When HfNbS2Te2 [P2/m] is calculated with rVV10, the bulk modulus is 36 GPa. When Ba3Pd2Ge4 [C2/m] is calculated with HSE12s, the computed band gap is 0.00 eV. When MoGaO3 [C2/c] is calculated with r2SCAN meta-GGA (remark: not the ground state; doubtful), the hole mass (harmonic mean over directions) is 4.636 m_e. We ran HISS on KMnO4(001) surface [Pnma] (d_slab = 11.1 Å) and found that its electron affinity is 5.36 eV. We ran r2SCAN meta-GGA on a W substitutional on Pt (site 3 of 3) in Pt3Al [P4/mbm] (1 out of 24) and found that its substitution energy is 1.39 eV. When the neutral Ti vacancy in NbTi2C3 [P-3m1] (24 atoms per supercell) is calculated with r2SCAN+D3(BJ), the density of states within about 0.4 eV of the Fermi level is 0.280 states/eV per atom. When a Pb substitutional on In in Ir5In2Sn5 [I4mm] (1 out of 6) is calculated with HSE06 hybrid DFT (remark: doubtful: the average over energy may be far from the value at the Fermi level itself, and can even change the other way), the density of states within about 0.4 eV of the Fermi level is 0.333 states/eV per atom. We ran PBEsol+D3(BJ) on an atomically thin sheet of SbP [R3m] (N = 5 layers) (remark: doubtful) and found that its work function is 3.86 eV. We ran r2SCAN+SOC on TiW3(110) surface [Fm-3m] (d_slab = 4.4 Å) and found that its work function is 4.67 eV. When a Fe substitutional on Pd in TaPd2 [Immm] (1 out of 18) is calculated with r2SCAN+rVV10 (remark: doubtful: it includes the strain energy of another functional's geometry), the substitution energy is 1.35 eV. When an atomically thin sheet of BiSbSe2Te [P21/m] (N = 2 layers) is calculated with r2SCAN+D3(BJ), the ionization energy is 5.55 eV. We ran PET-OMAD-S (machine-learned potential) on Cd2Al8Sb2AsP5Se2 [Pm] and found that its energy of formation is -0.43 eV/atom. We ran SevenNet-0 (machine-learned potential) on Mg4ScRh5 [P4/mmm] and found that its bulk modulus is 122 GPa. When a Se substitutional on Cl (site 1 of 2) in Li6NCl3 [P-3m1] (1 out of 12) is calculated with HSE06 hybrid DFT, the computed gap between filled and empty levels is 0.000 eV. We ran r2SCAN+SOC on IrB [P-6m2] and found that its density of states within about 0.2 eV of the Fermi level is 0.364 states/eV per atom and its mean Fermi velocity is 4.217 10⁵ m/s. We ran MACE-MPA-0 (machine-learned potential) on CuGa2AsSe2 [Cmc21] and found that its volume is 23.1 Å³/atom. We ran HSE06 hybrid DFT on Cs2Se(010) surface [Fdd2] (d_slab = 14.4 Å) and found that its ionization energy is 3.01 eV. We ran r2SCAN meta-GGA on a neutral Ga vacancy in CaGa2O4 [Fd-3m] (28-atom cell) and found that its mean outward shift of the defect site's first shell of neighbours is 0.240 Å and its largest shift of a host atom is 0.319 Å. When the (100) surface of In4GaTe5 [Immm] (8.6 Å film) is calculated with DFT (PBEsol) (remark: doubtful: this method may have relaxed the cell to another structure than the given one), the work function is 4.56 eV. When ZrTa2SiC4 [P3m1] is calculated with PET-OMat-S (machine-learned potential), the energy of formation is -0.04 eV/atom. We ran r2SCAN meta-GGA on Na4C4PN3 [Fmm2] and found that its density is 1.654 g/cm³, its mean distance to the nearest neighbour is 1.691 Å, its lattice constant a is 7.684 Å, its lattice constant b is 10.99 Å, its lattice constant c is 10.12 Å and its mean distance from N to its nearest neighbour is 1.175 Å. When MnP-type VS(110) surface (d_slab = 8.3 Å) is calculated with HSE06 hybrid DFT (remark: doubtful: it includes the strain energy of another functional's geometry), the surface energy is 1.46 J/m2. We ran r2SCAN+D3(BJ)-ATM on Mg2Cd2Se3Te(11-20) surface [R3m] (d_slab = 10.8 Å) and found that its electron affinity is 3.73 eV. When In2PBi(110) surface [I-42d] (d_slab = 8.9 Å) is calculated with HISS+SOC (remark: doubtful: it includes the strain energy of another functional's geometry), the surface energy is 0.48 J/m2.